DFT results

Compound, Space group, Case, Functional, Remark, Result
InAl2N3, Cc, +1.5% isotropic strain within the (010) plane, PBEsol, -, reciprocal of the direction-averaged inverse hole effective mass 0.660 m_0; energy difference ΔE with respect to the unstrained lattice 5.274 meV atom⁻¹; mean in-plane stress σ_∥ (positive = tensile) 4.805 GPa
Ba3HfTi2O9, P4/mmm, at 15 GPa, GLLB-SC, doubtful, reciprocal of the direction-averaged inverse hole effective mass 0.743 m_0
ordered Ba0.5Sr0.5ZrO3, P4/mmm, +2.25% shear deformation between [100] and [001], PBE, doubtful, reciprocal of the direction-averaged inverse hole effective mass 1.195 m_0
Mg5Zn2O7, C2/m, "(100) biaxial strain, ε_∥ = +3%, ε_⊥ = 0", PBEsol, doubtful, reciprocal of the direction-averaged inverse hole effective mass 1.432 m_0
Sn3Se4S2, -, "sheet, -1% in-plane uniaxial strain perpendicular to the shortest lattice vector", PBE, -, reciprocal of the direction-averaged inverse hole effective mass 0.409 m_0; energy difference ΔE with respect to the unstrained lattice 0.816 meV atom⁻¹; 2D uniaxial stress σ (positive in tension) -0.615 N/m
NaInTe2, I4/mcm, 0.5 GPa, r2SCAN, -, reciprocal of the direction-averaged inverse hole effective mass 0.511 m_0
ordered In0.25Ga0.75N, P3m1, -2% strain applied along the [0001] axis, mBJ, -, reciprocal of the direction-averaged inverse hole effective mass 0.727 m_0
ordered CuGa0.5Al0.5O2, Pnnm, -3% isotropic strain within the (001) plane, TASK, doubtful, reciprocal of the direction-averaged inverse hole effective mass 3.090 m_0